* Mg6TeS5 (space group Pm): r²SCAN reciprocal of the direction-averaged inverse hole effective mass 0.607 m_0, maximum zone-centre vibrational frequency of the computational cell 377.8 cm⁻¹, mixing energy relative to MgS and MgTe in the R3m structure 36.09 meV atom⁻¹
* ScHfIrRh (space group F-43m): r²SCAN formation energy -1.1 eV per atom